Nb₂V₃Zn (space group Amm2) was studied in PBEsol, where its density of states within about 0.4 eV of the Fermi energy equals 1.164 states/eV per atom, its G_Hill equals 36.14 GPa, its E_Hill equals 101.4 GPa, its highest Gamma-point phonon wavenumber of the calculated cell equals 279.0 1/cm, its E_mix (ref. V₅Zn and Nb₅Zn, both Cmmm) equals 47.44 meV/atom and its ν_VRH equals 0.402. CoCu₂In₂ (space group P3m1) was studied in BLYP, where its density of states within about 0.2 eV of the Fermi energy equals 0.826 states/eV per atom and its DOS spin polarization near EF equals -42.77 %. La₂FeAlO₆ (space group I4/m) (ε_biax = +3% in the (001) plane) was studied in HSE06 (remark: not the ground state; doubtful: two programs disagree under PBEsol), where its magnetic moment equals 0.50 Bohr magnetons per atom. Li₂RaPbSe₄ (space group I4̄2m) (at the lattice parameters of Li₂RaGeSe₄) was studied in r²SCAN, where its lowest zone-centre optic mode frequency (negative when imaginary) equals 51.49 1/cm.